formula & symmetry & system & functional & remark & result \\
\hline
orthorhombic CsPo & Pbam & - & r²SCAN & - & formation energy per atom -0.95 eV/atom \\
SnBrCl & Cmmm & - & GGA-PBEsol & - & direction-averaged hole mass m$_h$ (harmonic mean) 0.620 mₑ \\
IrMo7 & Fm-3m & - & GGA-PBEsol & - & density of states N(E) averaged over approximately E$_F$ ± 0.2 eV 1.053 states/eV per atom \\
rhombohedral Ca$_2$ZnSO$_6$ & R$\bar{3}$ & - & GGA-PBEsol & - & lowest Γ-point phonon frequency excluding acoustic modes (imaginary reported as negative) 102.0 cm^-1; ε$_∞$ (isotropic average) 4.357; polarization-averaged long-wavelength refractive index 2.087; optical anisotropy Δn (n$_e$ − n$_o$) -0.028 \\
cubic MoGaF$_6$ & Fm$\bar{3}$m & - & MACE-MPA-0 (machine-learned potential) & - & bulk modulus 99 GPa \\
orthorhombic ordered Ba$_{0.25}$Sr$_{0.75}$O$_2$ & Pmm2 & +1.12% shear strain between [001] and [100] & r²SCAN & - & reflectivity at 589 nm 7.189 %; n(589 nm) 1.733; k (589 nm) 0.000; n(193 nm) 1.974; k (193 nm) 0.147 \\
orthorhombic Y$_2$TiHf$_3$Ir$_6$ & Immm & - & HSE & - & mean atomic volume 17.6 A^3/atom \\
XA-type Fe$_2$CoSi & - & - & MACE-MPA-0 (machine-learned potential) & - & bulk modulus 218 GPa \\
tetragonal Ta$_3$MoCo$_2$Cu$_2$ & P4mm & - & OFR2 & - & net spin moment 0.25 μ_B/atom \\
cubic Sr$_2$VGeO$_6$ & Fm$\bar{3}$m & +0.75% shear strain between [001] and [110] & BLYP & doubtful: the cells may differ in a second way, such as a distortion that only some of them made, so their differences needn't come from the stated change & calculated band gap 0.00 eV \\
orthorhombic Ta$_3$W$_2$Mo & Cmmm & - & DFT-LDA & doubtful: it includes the strain energy of another functional's geometry & formation energy per atom -0.13 eV/atom \\
rhombohedral GaAl$_4$PAs$_4$ & R3m & - & MACE-MPA-0 (machine-learned potential) & without LO-TO splitting & highest optical phonon frequency at Γ 406 cm^-1 \\
YbHg2P2 & P-3m1 & - & GGA-PBEsol & doubtful & calculated band gap 0.00 eV \\
Sc4AlSiNO8 & P21/c & on the lattice of Y4AlSiNO8 & r2SCANh & - & calculated smallest valence-to-conduction band gap at the same k-point 4.877 eV \\
orthorhombic MgTiHgGa & Pmmm & - & GGA-PBEsol & - & density of states N(E) averaged over approximately E$_F$ ± 0.2 eV 0.469 states/eV per atom; Fermi-surface average of v$_F$ 4.267 10⁵ m/s; Voigt–Reuss–Hill shear modulus 49.96 GPa; Young's modulus E in the Hill approximation 127.1 GPa; Poisson's ratio (Voigt–Reuss–Hill average) 0.272; isotropic aggregate V$_P$ 4.419 km s⁻¹ \\
orthorhombic AgTeS$_2$ & Pmn2$_1$ & -1% biaxial strain in the (010) plane & HSE & - & calculated band gap 0.00 eV \\